| Compound | Space group | System | Functional | Remark | Isotropic ¹¹⁵In hyperfine coupling a [MHz] | Axial ¹¹⁵In hyperfine coupling b (A∥ = a + 2b) [MHz] |
|---|---|---|---|---|---|---|
| bixbyite indium oxide | - | Zn-vacancy pair (ZnIn–VIn), charge -1, spin 1/2, on the In site with 6 O at a mean 2.18 Å and the In site with 6 O at a mean 2.19 Å, about C1 symmetry, nucleus: In with 6 O at 2.11 to 2.47 Å, 2.47 Å from the atom with the most spin | HSE | the isotropic part lacks core polarization | -34.3 | 0.36 |
| InGaZnO4 (IGZO) | P2/m | Mg-Zn pair (MgZn–ZnGa), Ga and Zn ordered in rows, charge 0, spin 1/2, about C1 symmetry, nucleus: In with 6 O at 2.16 to 2.21 Å, 4.61 Å from the atom with the most spin | HSE | the isotropic part lacks core polarization | -12.4 | 0.45 |
| zinc blende indium phosphide | - | O substituting for P (OP), charge 0, spin 1/2, about Td symmetry, nucleus: In with 1 O at 2.31 Å and 3 P at 2.58 to 2.59 Å, 2.31 Å from the atom with the most spin, mean of 4 alike | r2SCAN on HSE06 geometries | the isotropic part lacks core polarization; in a test radical the isotropic part was over 25% off the all-electron value | 868 | 24.3 |